{"formula": "gaseous Sb(OMe)3⁺", "case": "doublet, cation of: trimethoxoantimony", "xc": "ωB97X-D3(BJ)", "Hirshfeld charge on the Sb atom [e]": 0.81, "least positive Hirshfeld charge on one methoxo ligand [e]": -0.07, "most positive Hirshfeld charge on one methoxo ligand [e]": 0.32, "Hirshfeld spin population on the Sb atom": 0.01, "lowest Hirshfeld spin population on one methoxo ligand": 0.00, "highest Hirshfeld spin population on one methoxo ligand": 0.96}
{"formula": "gaseous Sb(vinyl)Cl2⁺", "case": "doublet, cation of: dichloro(vinyl)antimony", "xc": "ωB97X-D3(BJ)", "Hirshfeld charge on the Sb atom [e]": 0.73, "Hirshfeld charge on the vinyl ligand [e]": 0.23, "Hirshfeld charge on each Cl atom [e]": 0.02, "Hirshfeld spin population on the Sb atom": 0.50, "Hirshfeld spin population on the vinyl ligand": 0.25, "Hirshfeld spin population on each Cl atom": 0.13}